DFT results

According to ωB97M-V//r²SCAN+rVV10, C2F4 adsorbed on α-cristobalite SiO2(101) with 4.9 single silanols per nm² (coverage 0.61 per nm², intact) (remark: the same calculation in r2SCAN+rVV10 missed its lab check; at best metastable, as a reacted form is lower in r2SCAN+rVV10) has an energy of adsorption, negative when adsorption is favorable of -0.33 eV.
At the RPBE-D3//r²SCAN+rVV10 level, TaCl5 adsorbed on amorphous Al2O3 with 7.2 F per nm² (coverage 0.90 per nm², intact) (remark: not checked against measurements; one small patch, and a learned potential made the glass; the surface is metastable, as it has a lower form; a bond of the surface opens) shows an energy of adsorption, negative when adsorption is favorable of -1.31 eV.